First-principles data

CaIn2Sb (P4/mmm) by r2SCAN+rVV10 → avg. Bader vol. (Ca) 14.4 Å³, avg. Bader vol. (In) 27.6 Å³, avg. Bader vol. (Sb) 36.0 Å³